Crystal  Symmetry  Case  Method  Volume [Å³ per atom]
WNbCN  P3m1, No. 156  under biaxial strain of -1.2% in the (0001) plane  GGA-PBE  10.7
CoSc6Te2  P-62m, No. 189  -  SevenNet-l3i5 (machine-learned potential)  21.7